[r2SCAN+rVV10] C₄H₂₀B₄Cl₂N₂O₆ in P-1, external pressure of 2 GPa: volume per atom = 8.1 Å3/atom
[PET-MAD-S 1.6 (machine-learned potential)] Sc-Bi compound Sc₅Bi in Cmmm: bulk modulus = 60 GPa
[r2SCAN] barium iridium oxide (Ba₆IrO) in P-31m: c33 = 45.10 GPa, c44 = 2.40 GPa, ν (Hill average) = 0.338, longitudinal sound velocity v_l (polycrystalline) = 2.033 km s⁻¹, transverse elastic wave velocity in the polycrystal = 1.007 km s⁻¹, Debye temperature Θ_D from the average sound velocity = 92.37 K
[HSE06] RbKCuAs in P21/m: computed E_g (direct) = 1.802 eV
[PBEsol] Mg2Pd6B in Fm-3m: ν (Hill average) = 0.339, longitudinal sound velocity v_l (polycrystalline) = 5.122 km s⁻¹, transverse elastic wave velocity in the polycrystal = 2.528 km s⁻¹, Debye temperature Θ_D from the average sound velocity = 348.3 K
[rSCAN] potassium manganese fluoride (K₂MnF₅) in P4/mmm (remark: not the ground state): computed E_g = 0.27 eV
[PBEsol+D3(BJ)] Bi2O2Se in I4/mmm, -0.8% uniaxial strain along [100]: computed E_g (direct) = 1.361 eV
[PBEsol] Ni7Zn3 in C2/m: formation energy from the elements = -0.15 eV/atom
[LAK] Ba₃GeO in Pm-3m: formation energy from the elements = -1.42 eV/atom
[HSE06] Pt-Rh-Ni-Al compound PtRhNiAl₃ in P4mm, ε = +2.4% along [110], all other strain components zero: D(E) averaged from about 0.2 eV below to about 0.2 eV above E_F = 0.247 states/eV per atom, strain energy per atom = 6.981 meV/atom, σ_uniaxial (tensile > 0) = 6.919 GPa
[PBEsol] As₂Mg₄NaP in P4/mmm: volume per atom = 23.1 Å3/atom
[BEEF-vdW] Fe5Pt4Ni in P4/mmm, -1.5% uniaxial strain along [001]: D(E) averaged from about 0.2 eV below to about 0.2 eV above E_F = 0.703 states/eV per atom, degree of spin polarisation around E_F = -48.34 %, largest local spin magnetic moment μ_spin = 2.854 Bohr magnetons
[HISS+SOC] titanium telluride (Ti₃Te₄) in R-3, (0001) biaxial strain, ε = +1%: volume per atom = 28.1 Å3/atom
[r2SCAN] BCFe₂ in P-6m2: net magnetic moment μ = 0.32 Bohr magnetons per atom
[PBEsol] silver bismuth oxide (Ag₃BiO₄) in P-43m: lowest zone-center optical phonon frequency (negative if imaginary) = -25.98 cm-1
[PBEsol] tin arsenide (Sn₃As₄) in P-43m, external pressure of 3 GPa: volume per atom = 25.5 Å3/atom
[LDA] tetragonal Mo2B in I4/mcm: D(E) averaged from about 0.2 eV below to about 0.2 eV above E_F = 0.712 states/eV per atom
[PBEsol] Cd₅HgS₅Te in P3m1, external pressure of 8 GPa: volume per atom = 23.5 Å3/atom
[PBEsol+DMFT] Er-Zr-Co compound ErZrCo₂ in Fm-3m, (110) biaxial strain, ε = +3%: maximum long-time d-shell magnetic moment in the paramagnetic phase = 0.409 Bohr magnetons, highest instantaneous on-site magnetic moment of the d electrons = 1.480 Bohr magnetons, mass enhancement m*/m = 1.690
[PBEsol] Pd-Cu-Ag-In compound Pd₈CuAgIn₆ in I4/mmm: computed E_g = 0.00 eV
[r2SCAN] Ta-Mo-W compound TaMoW₂ in Fm-3m: ν (Hill average) = 0.313, longitudinal sound velocity v_l (polycrystalline) = 5.167 km s⁻¹, transverse elastic wave velocity in the polycrystal = 2.695 km s⁻¹, Debye temperature Θ_D from the average sound velocity = 354.0 K
[HSE06] As₃Ga₇P₂Sb₂ in Cm, external pressure of 2 GPa: computed E_g (direct) = 1.098 eV, median photon energy hν for optical transitions = 4.658 eV
[HSE06] BaHfO₈Sb₂ in C2/m, keeping the BaHfAs₂O₈ lattice: effective mass of electrons = 0.49 mₑ
[TPSSh] magnesium cadmium zinc sulfide (MgCd₃Zn₂S₆) in Cm: computed E_g (direct) = 2.473 eV